Computed values

Q: What does PBEsol ΔSCF on r2SCAN+rVV10 geometries give for a surface O atom (bonded to 2 Hf, and to B of the adsorbate; level with the adsorbate-free surface's top heavy atom) beside intact adsorbed BCl3 on bare, unpassivated (001) surface of the monoclinic polymorph of HfO2 (surface concentration Γ = 0.95 nm⁻²) (remark: its lab check passed, but had no case like this; the surface is metastable, as it has a lower form; at best metastable, as a reacted form is lower; a bond of the surface opens)?
A: The O 1s core-level binding energy (CLBE, from the surface's pre-adsorption vacuum level, aligned to one measured peak) is 537.28 eV and the XPS chemical shift of O 1s from the substrate component is 1.10 eV.

Q: What does r2SCAN ΔSCF on r2SCAN+rVV10 geometries give for a surface O atom (bonded to Si, and to V of the adsorbate; 0.4 Å below the adsorbate-free surface's top heavy atom) beside the adsorbed product of the step O-VCl3* + H2O + H2O → O-VCl2(OH)* + HCl + H2O (earlier: VCl4 binds at O-H and loses Cl as HCl) on (101) face of alpha-cristobalite SiO2 carrying 4.9 hydroxyls per square nanometre as single silanols (surface concentration Γ = 0.61 nm⁻²) (remark: its lab check passed, but had no case like this; the product may have lower forms)?
A: The O 1s core-level binding energy (CLBE, from the surface's pre-adsorption vacuum level, aligned to one measured peak) is 537.73 eV, the XPS chemical shift of O 1s from the substrate component is -0.24 eV, the ΔBE_initial(O 1s) vs. substrate peak is 0.82 eV and the final-state contribution to the O 1s core-level shift relative to the substrate peak is -1.06 eV.